Computed values

fcc Ir (Fm-3m), Al on Ir's site by DFT-PBEsol (remark: this method missed its lab check) -> relaxation volume -0.5 Å3, dE_f/dε for biaxial strain in the (111) plane, tension positive 19 meV/%, formation energy change per unit tensile strain under [100] uniaxial stress 6 meV/%